{"compound": "amorphous GaZnO_x (Ga/Zn = 2/1)", "system": "48 Ga atoms, pristine, quenched model 8", "method": "r²SCAN", "remark": "not checked against measurements; a learned potential made the glass", "mean initial-state Ga 1s BE shift of the 38 atoms with 4 O nearest neighbors (vs. the overall Ga mean) [eV]": 0.04, "mean initial-state Ga 1s BE shift of the 10 atoms with 5 O nearest neighbors (vs. the overall Ga mean) [eV]": -0.14}